Computed values

According to r²SCAN, ferroelectric sodium nitrite(110) surface (8.9 Å film) has a conduction band minimum below the vacuum level of 3.14 eV.
According to PET-MAD-S 1.6 (machine-learned potential), a neutral vacancy on the Se sublattice (V_Se) (next to 3 Ta) in TaW₂SnSe₃S₅ in P3m1 (48-atom cell, from the pure elements) (remark: doubtful: it includes the strain energy of another functional's geometry) has a formation energy of 2.78 eV.
At the GGA-PBE level, TiPtSiGe(100) surface in Pmn2₁ (7.2 Å film) shows a surface energy γ of 1.49 J/m².
According to GGA-PBEsol, a neutral Cd-on-As antisite (next to 1 Cd, 4 Mg and 2 Zn) in Mg4CdZnAs4 in P1 (30-atom cell) has an average displacement of first-nearest-neighbor atoms away from the defect site of 0.046 Å and a maximum displacement of a host atom from its unrelaxed position of 0.286 Å.
At the GGA-PBE level, C54-titanium disilicide(001) surface (4.3 Å film) shows a D(E) averaged from about 0.2 eV below to about 0.2 eV above EF of 0.753 states/eV per atom.
At the r2SCAN+rVV10+SOC level, Te2Se in C2 (remark: doubtful: it includes the strain energy of another functional's geometry) shows a ΔE_mix vs. P3121 Te and P3121 Se of -18.06 meV per atom.
At the GGA-PBE level, a neutral Se-on-S antisite (Se_S) in a sheet of HfSSe (36-atom cell) shows a conduction band minimum below the vacuum level of 5.12 eV.
According to PET-OMat-S (machine-learned potential), LaPtNiSi2 in I4mm has a bulk modulus B of 120 GPa.
At the GGA-PBEsol level, TaW₆(010) surface in Fmmm (4.5 Å film) shows a work function of 4.72 eV.
At the HSE06@PBE level, a neutral vacancy on the Cd sublattice (V_Cd) in a sheet of Cd₂HgCl₆ (27-atom cell) shows a conduction band minimum below the vacuum level of 7.92 eV.
According to GGA-PBE, CdMnTe₂ in R3m (remark: not the ground state) has an atomic volume of 34.1 A^3/atom.
At the r²SCAN level, CdSc₂O₄ in Fd3̄m shows an a of 9.029 Å.
At the GGA-PBE level, the (112̄0) face of aluminum nitride (AlN) (9.4 Å film) shows a conduction band minimum below the vacuum level of 2.90 eV. Measurements on AlN (P63mc) find an electron affinity of 1.9 eV.
At the rSCAN level, the (110) face of germanium (Ge) (10.0 Å film, hydrogen-capped) shows an ionization energy of 4.57 eV.
At the r2SCAN+D4 level, In₂Ga₂Te₂SeS in Cm (remark: doubtful: it includes the strain energy of another functional's geometry) shows a mixing enthalpy with respect to Cm In₄Te₂SeS and Cm Ga₄Te₂SeS of 10.21 meV per atom.
According to SCAN, Zr replacing Nb (Zr_Nb) in NbWC in P4/nmm (1 in 8) has a D(E) averaged from about 0.4 eV below to about 0.4 eV above EF of 0.427 states/eV per atom.